Within r²SCAN, RaIn2O4 (P21/m, no. 11) is found to have an electrons per atom (filled shells, In 5s) of 0.6, a band centre from the valence band top (filled shells, In 5s) of -4.28 eV, an electrons per atom (filled shells, In 5p) of 0.7, a band centre from the valence band top (filled shells, In 5p) of -2.54 eV, an electrons per atom (filled shells, O 2p) of 5.1 and a band centre from the valence band top (filled shells, O 2p) of -1.50 eV.
Within r²SCAN, YPd2In (P63/mmc, no. 194) is found to have an electrons per atom (filled shells, Y 4d) of 1.9, a band centre from the Fermi level (filled shells, Y 4d) of -2.47 eV, an electrons per atom (filled shells, Pd 4d) of 9.3, a band centre from the Fermi level (filled shells, Pd 4d) of -3.19 eV, an electrons per atom (filled shells, In 5s) of 1.2 and a band centre from the Fermi level (filled shells, In 5s) of -6.02 eV.
RhCuIn2 (P4/mmm, no. 123) was studied in r²SCAN, where its electrons per atom (filled shells, Rh 4d) equals 8.6, its band centre from the Fermi level (filled shells, Rh 4d) equals -2.41 eV, its electrons per atom (filled shells, Cu 3d) equals 9.7, its band centre from the Fermi level (filled shells, Cu 3d) equals -3.47 eV, its electrons per atom (filled shells, In 5s) equals 1.0 and its band centre from the Fermi level (filled shells, In 5s) equals -6.85 eV.
Within r2SCAN+rVV10, NaPb2InI6 (R3, no. 146) is found to have an electrons per atom (filled shells, I 5p) of 5.3 and a band centre from the valence band top (filled shells, I 5p) of -2.14 eV.